Simulation summary

* trigonal ordered Hf0.5Zr0.5SSe (P-3m1), under uniaxial strain of +2% in the [1-100] direction: PBEsol (remark: doubtful: the gap is so narrow that the bands may be crossed or inverted) calculated minimum direct energy gap 0.504 eV